At the RPBE//rev-vdW-DF2 level, atomic N adsorbed on Ru(0001) precovered with 2.9 tmm per nm² (1.02 nm² cell, tmm: trimethylenemethane) (remark: the same calculation in rev-vdW-DF2 missed its lab check on clean surfaces) shows a formation energy with NH₃(g) and H₂(g) as reference states of 0.49 eV and an E_ads − E_ads(clean surface), positive if weaker of 0.43 eV.
At the HSE06 level, interstitial-type Ga defect near the boundary of non-crystalline Al₂O₃ on non-crystalline InGa₃Zn₂O₈ (6.8 Å into the amorphous InGa3Zn2O8 from interface 1, bonded to 4 O at charge +3, bonded to 1 In + 3 O at charge +1) (remark: one site in one model; a metastable level; includes a wider rearrangement of the stack; not converged with the cell's size; this method missed its lab check) shows an Et − Ev (+2/+1), a-InGa₃Zn₂O₈ of 1.61 eV, a (+2/+1) charge transition level below the CBM of amorphous InGa₃Zn₂O₈ of 1.25 eV, an Et − Ev (+2/+1), a-Al₂O₃ of 1.39 eV and a (+2/+1) charge transition level below the CBM of amorphous Al₂O₃ of 4.04 eV.
At the optB86b-vdW on r2SCAN geometries level, Fe_{Si} in RuSi (Pm3̄m, #221) (chemical potentials bounded by the elemental phases or spontaneous vacancy formation, competing compounds not considered) (remark: not checked against measurements) shows a dissolution energy of Fe from bulk Fe (Ru-rich) of 0.41 eV and a dissolution energy of Fe from bulk Fe (Si-rich) of 1.02 eV.
At the PBEsol level, a 6-atom bismuth nucleus on the clean TiC(100) surface (most stable structure located, not reacted with the substrate) (remark: the same calculation in r2SCAN+rVV10 missed its lab check; a larger cell may hold a lower, longer shape) shows an Eb/n relative to isolated adatoms (positive = attractive) of 0.53 eV, a detachment energy of one atom to an isolated adatom of 0.43 eV, an average binding energy per atom of the supported cluster, free-atom reference (positive = bound) of 3.19 eV, a ΔE of fission into supported clusters of size 4 and 2 of -0.11 eV and a ΔE of fission into supported clusters of size 3 and 3 of 0.09 eV.
According to PBEsol, interstitial Sn in CaF2 (Fm-3m) (in the lowest form on its migration path) (remark: depends on the cell's size; a rival form or path lies close; not checked against measurements) has an algebraically smallest eigenvalue of Pij, the elastic dipole tensor, in the 0 charge state (positive if the crystal expands) of 16.0 eV, a second-largest principal component of the elastic dipole tensor for charge state 0 (positive if the defect expands the lattice) of 17.3 eV and a highest principal component of the elastic dipole tensor, P_max (charge state 0, positive for expansion of the host) of 20.3 eV.
According to r2SCAN ΔSCF on r2SCAN+rVV10 geometries, a surface Ge atom (bonded to O and 2 Ge, and to C of the adsorbate; 1.5 Å below the adsorbate-free surface's top heavy atom) beside reacted C2H4 (inserted into a surface Ge-Ge bond) on Ge(100)-(2×1), with one OH and one H on each dimer, and every OH on the same side of the row (coverage 0.78 per nm²) (remark: a 3p hole stands in for the 3d one; other products may be lower) has a Ge 3d5/2 core ionization energy (relative to the vacuum level of the surface with no adsorbate, calibrated using one experimental peak) of 34.49 eV, a Ge 3d5/2 binding energy shift relative to the substrate peak of 0.65 eV, an initial-state term of ΔEB(Ge 3d5/2) relative to the substrate line of 0.19 eV and a relaxation contribution to the Ge 3d5/2 chemical shift with respect to the substrate peak of 0.46 eV.
At the r2SCAN level, Wᵢ in GaAs (spin magnetic moments of 1 and 0 μB in charge states +1 and 0, respectively) shows a mass-weighted structural difference ΔQ = (Σ mi ΔR_i²)^½ between charge states +1 and 0 of 2.98 amu^½ Å and a largest atomic displacement between the +1 and 0 charge states of 0.16 Å.
According to transition-state theory with Eckart tunneling on PBE0-D3(BJ)//ωB97X-D3(BJ) (ωB97X-V for some structures), the homogeneous gas-phase protolytic reaction between WCl₆ and CH₃SH producing W(CH₃S)Cl₅ and HCl (remark: the same calculation in ωB97M-V missed its lab check on rates) has a log10 k at 100 °C (high-pressure limit, k in cm³ molecule⁻¹ s⁻¹) of -24.8, a log10 k at 200 °C (high-pressure limit, k in cm³ molecule⁻¹ s⁻¹) of -22.5, a log10 k at 300 °C (high-pressure limit, k in cm³ molecule⁻¹ s⁻¹) of -20.9 and a log10 k at 400 °C (high-pressure limit, k in cm³ molecule⁻¹ s⁻¹) of -19.8.
At the r2SCAN level, an O atom (bonded to 1 In and 3 Zn; 3.64 Å from the defect) at interstitial H (charge +1; as a hydroxyl; nearest metals Ga at 2.4 Å, Zn at 2.6 Å, In at 2.7 Å, Ga at 3.2 Å and Zn at 3.3 Å) in amorphous InGaZnO₄ with a low mass density of 4.75 g cm⁻³ (remark: not checked against measurements; a learned potential made the glass; includes a lasting rearrangement of the glass; without the cell's charged background, about 0.2 eV higher per unit of positive charge; with the core hole its sign may differ) shows an initial-state oxygen 1s core-electron binding energy minus its mean value in the film without defects of 0.61 eV and a defect-induced initial-state shift in the O 1s binding energy of the same atom of -0.15 eV.
At the HSE06-D3(BJ)//r2SCAN+rVV10 level, the ligand transfer F* + Zn(C2H5)2 → C2H5* + ZnF(C2H5), which hands C2H5 to a top Li atom (originally bonded to 5 F) on LiF(100) (1.18 nm² cell) (remark: not checked against measurements) shows an E_ads before reaction (negative = bound) of -0.72 eV and a ΔE_rxn (separated reactants → separated products) of 2.41 eV.
According to r2SCAN-D4/SMD//B3LYP-D4, aqueous-phase rupture of the Si–O linkage by H2O in zirconium silicate modeled as the cluster SiF₃-OZr(OH)₃ (associative pathway in pure water, 3 extra explicit H2O) (remark: this method missed its lab check; includes the metal's uptake of water; the metal may hold too few waters; forms with a further bridge, which can be much lower, were left out) has a Gibbs free energy of association of the separated reactants into the reactant complex at 25 °C of -42.4 kJ/mol, a ΔG‡(TS1) vs. separated reactants (Si–O formation + H transfer, 25 °C) of -22.8 kJ/mol, a ΔG for forming the first intermediate, an adduct, from the separate reactants at 25 °C of -50.3 kJ/mol, a TS2 free energy vs. free reactants (2 H transfers, 25 °C) of -10.8 kJ/mol, a ΔG of the second intermediate vs. separated reactants (adduct, 25 °C) of -35.0 kJ/mol and a Gibbs free energy of TS3 (Si-O bond formation) relative to the separated reactants at 25 °C of -7.7 kJ/mol.
At the LAK on r2SCAN geometries level, a Ga atom (neighbours O at 1.85, 1.94, 1.98 and 2.09 Å; H at 1.69 Å; nearest metal Zn at 2.82 Å; 1.69 Å from the defect) at an O vacancy holding one H (charge 0; as H on metal; the missing O was bonded to 2 In and 1 Zn; nearest metals Zn at 1.9 Å, In at 1.9 Å, In at 2.9 Å, In at 2.9 Å and Ga at 3.2 Å) in non-crystalline In–Ga–Zn oxide with [In]:[Ga]:[Zn] = 4:2:3 (remark: a learned potential made the glass; this form is never the stable one in HSE06) shows a s-orbital spin population in the atom's PAW sphere of 0.013 electrons, an atomic p spin population (PAW sphere) of 0.020 electrons and a d-projected spin population within the atomic PAW sphere of 0.006 electrons.
According to r2SCAN ΔSCF on r2SCAN+rVV10 geometries, a surface Ni atom (bonded to 6 Si, and to Ti of the adsorbate; 1.4 Å below the adsorbate-free surface's top heavy atom) beside intact adsorbed Ti(OMe)4 on bare (010) surface of NiSi (space group Pnma, b < a and b < c) (adsorbed at a surface density of 0.89 × 10¹⁴ per cm²) (remark: its lab check passed, but had no case like this; the thin slab distorts; the surface is metastable, as it has a lower form; partly dissociated, with a bond stretched by over 18%; its calibration, in a metal, may not carry over) has a Ni 2p3/2 core-level binding energy relative to EF (calibrated against one experimental peak) of 853.50 eV.
According to r2SCAN+rVV10, initially clean amorphous Al₂O₃ after adsorption of 0.9 HBr/nm² (cell area 1.11 nm²) (remark: a rebuilt layer, which a real surface needn't reach; from a provisional projection; one patch of a glass that a learned potential made) has a mean Br-Al ICOHP for added bromine bonded to 1 Al of -7.18 eV and a mean ICOBI per Br–Al bond, added Br with 1 Al neighbours of 0.95.
At the PBEsol level, the band of the bend of SiH bonded to three Si (2 modes per cell) at the reacting site before the step O-H* + O-HfCl3* → (O)2HfCl2* + HCl (earlier: HfCl4 binds at O-H and loses Cl as HCl) on OH/H-terminated Si(100)-(2×1) (one of each per dimer, all OH on the same side of the dimer row) (simulation cell of 1.2 nm²) shows a harmonic freq. (intensity-weighted avg.) of 573 cm-1.
According to r2SCAN, an In atom (bonded to 5 O; 3.70 Å from the defect) at an O vacancy holding one H (charge -1; as H on metal; the missing O was bonded to 4 In; nearest metals In at 2.0 Å, In at 2.0 Å, In at 2.5 Å, In at 2.5 Å and Zn at 3.4 Å) in non-crystalline In–Ga–Zn oxide with [In]:[Ga]:[Zn] = 10:1:1 (remark: such values missed their lab check, which had only other elements; a learned potential made the glass; it may ionize in a larger cell; metals trap two of the electrons, and in HSE06 such forms are almost never as stable as charge +1) has an indium-115 quadrupolar coupling C_Q of 149 MHz and an EFG asymmetry parameter η of 0.33.
According to r2SCAN+rVV10, the band of the antisymmetric C-H stretch of CH2 bonded to C and N (mixed with the C-H stretch of CH3 bonded to N; one mode per cell) at the reacting site before the step N-Hf(NH2)(NEtMe)2* + NH3 → N-Hf(NH2)2(NEtMe)* + HNEtMe (earlier: Hf(NEtMe)4 binds at N-H and loses NEtMe as HNEtMe, then NH3 replaces the grafted group's NEtMe with NH2, releasing HNEtMe) on β-Si₃N₄(0001) functionalized with NH₂ at 6.0/nm² and NH at 6.0/nm² (simulation cell of 1.5 nm²) (remark: such values missed their lab check in r2SCAN+rVV10) has a wave number (harmonic) of 2899 cm-1, an anharmonic wavenumber estimated from a Morse potential of 2761 cm-1 and a harmonic wavenumber after deuteration (H → D) of 2149 cm-1.
According to r2SCAN ΔSCF on HSE06 geometries, an O atom (bonded to 1 O at 1.45 Å, 1 Hf at 2.11 Å and 1 In at 2.17 Å; 4.5 Å from the defect's centre; 0.2 Å into the amorphous In2O3 from the interface) at Al on In's site with added H (charge +3; 4.1 Å into the amorphous In2O3 from the interface) in a stack of all-amorphous HfO₂-on-In₂O₃ stack (remark: atoms' shifts narrowly missed their lab check; one small model of the interface; includes a wider rearrangement of the stack) has an O 1s core-electron binding energy shift (ΔCEBE), zeroed at the interior average of the amorphous In₂O₃ film without the defect of 2.77 eV.
According to binary-encounter-Bethe (BEB) theory on G0W0 levels//ωB97X-D3(BJ), gaseous HNCO (name: isocyanic acid) (remark: not checked against measurements) has a total ionisation cross section σ_ion for 12 eV electrons of 0.0140 Å², a total ionisation cross section σ_ion for 15 eV electrons of 0.358 Å², a total ionisation cross section σ_ion for 20 eV electrons of 1.19 Å², a total ionisation cross section σ_ion for 30 eV electrons of 2.77 Å², a total ionisation cross section σ_ion for 50 eV electrons of 4.36 Å² and a total ionisation cross section σ_ion for 70 eV electrons of 4.90 Å².
At the HSE06 level, the (Be_{Al}–Zr_{Al}) defect complex in AlN (charge +1, spin 1/2, about C1 symmetry, nucleus: N with 4 Al at 1.89 to 1.90 Å, 2.87 Å from the atom with the most spin) shows an a_iso(¹⁴N) of 3.82 MHz, a nitrogen-14 anisotropic hyperfine parameter (A∥ − a)/2 of 2.62 MHz, an e²Qq/h (¹⁴N) of 0.18 MHz, an EFG asymmetry parameter η of 0.57, an integrated spin magnetization in the atom's Voronoi volume of 0.045 electrons and a s-orbital spin population in the atom's PAW sphere of 0.002 electrons.
According to r2SCAN+rVV10, a short-circuited Mo(110)/Hf₀.₅Zr₀.₅O₂(001)/Mo(110) capacitor with a polar Pca2_1 film (8 cation planes thick, ordered alloy, bcc Mo strained to fit the film, abrupt single-domain model, polarization counted from cubic fluorite, polarized from bottom to top, with one added H atom in the top electrode, one per 79 Å², neutral cell, planes counted from the interface that the polarization points away from) (remark: not checked against measurements) has a layer-resolved density of states at EF for cation layer 7 of 0.0091 per eV per cation and a layer-resolved density of states at EF for cation layer 8 of 0.19 per eV per cation.
According to HSE06-D3(BJ)//r2SCAN+rVV10, the ligand transfer F* + Hhfac → hfac* + HF, which hands hfac to a top Ga atom (originally bonded to 5 F) on 5-coordinated surface site of GaF₃ (011̄2) (cell area 2.01 nm²) (remark: r2SCAN+rVV10 missed its lab check on barriers; a lower path may exist) has an Ea from the adsorbed state of 1.66 eV, a relative energy of the transition state, with the separated reactants as zero of 0.29 eV and a reverse barrier from the adsorbed products of 1.14 eV.
At the r2SCAN+rVV10 level, initially bare bixbyite Y2O3(111), after adsorbing 0.5 HBr per nm² (1.94 nm² cell) shows an energy of the highest occupied electronic state in the slab's upper half, with the vacuum level at zero of -5.92 eV and a local LUMO energy in the slab's upper half (vacuum level as zero) of -2.05 eV.
According to LAK on r2SCAN geometries, an O atom (bonded to 1 In, 1 Ga and 1 Zn; 3.02 Å from the defect) at an O vacancy with one H 2.5 Å away (charge -1; as H on metal; the missing O was bonded to 2 In, 1 Ga and 1 Zn; the metals nearest to the vacant site are In at 1.8 Å, In at 1.9 Å, Ga at 2.3 Å, Zn at 2.5 Å and Zn at 3.7 Å) in amorphous In-Ga-Zn oxide (In:Ga:Zn = 1:3:2) (remark: such values missed their lab check; a learned potential made the glass; metals trap two of the electrons, and in HSE06 such forms are almost never as stable as charge +1) has a ¹⁷O C_Q of 5.08 MHz.